Calculated properties

Compound & Space group & System & Method & Calculated E$_{gap}$ [eV] \\
\hline
K3P & P63/mmc & (0001) surface, 5.1 Å film & HSE & 0.7 \\
(11$\bar{2}$0)-oriented trigonal In$_3$NP$_2$ surface & P3m1, no. 156 & 3.9 Å thick & HSE06+D3(BJ) & 2.5 \\